r2SCAN+rVV10 gives orthorhombic GaY2Te (Cmcm) an electronic DOS at the Fermi energy of 0.59 per eV per atom.
r2SCAN gives hexagonal Ga12Pt7Sr2 (P-6) an electronic DOS at the Fermi energy of 0.27 per eV per atom.